DFT results

Ba<sub>2</sub>As (No. 62), neutral Ba vacancy defect (10-fold site), As-rich limit, 24-atom supercell / r²SCAN+SOC (remark: doubtful: it includes the strain energy of another functional's geometry) / defect formation energy -1.5 eV
ordered In<sub>0.25</sub>Ga<sub>0.75</sub>S (No. 160), Sn substitutional on Ga (site 1 of 3), 1-in-12 replacement / LDA (remark: doubtful) / calculated widest gap near the Fermi level 0.459 eV
PbSiC<sub>2</sub> (No. 38) / r2SCAN / density 6.532 g/cm³ / mean distance to the nearest neighbour 1.831 Å / mean distance from C to its 4 nearest neighbours 2.002 Å
Hf<sub>3</sub>SiO<sub>8</sub> (No. 215), Sb substitutional on Si, 1-in-4 replacement / HSE06 / calculated widest gap near the Fermi level 3.305 eV / calculated gap between filled and empty levels 1.335 eV / net spin moment of the cell 1 μB / largest spin moment on one atom 0.209 μB